{"compound": "O_i point defect near the interface of a-ZrO₂ on a-Al₂O₃", "system": "host: amorphous Al₂O₃, depth from interface 1: 1.5 Å, coordination at charge +2: 1 Al + 3 Zr, at charge -2: 3 Al + 1 Zr", "method": "TASK", "remark": "one site in one model; a metastable level in HSE06; not converged with the cell's size; the same calculation in HSE06 missed its lab check", "(0/-1) charge transition level above the VBM of amorphous ZrO₂ [eV]": 1.10}
{"compound": "V_O with added N near the a-ZrO₂/a-SiO₂ interface", "system": "in the amorphous ZrO₂, 0.3 Å away from interface 1", "method": "HISS", "remark": "one site in one model; the defect moves or rebonds away from this site; includes a wider rearrangement of the stack; the same calculation in HSE06 missed its lab check", "(+3/+1) charge transition level above the VBM of amorphous ZrO₂ [eV]": 1.85}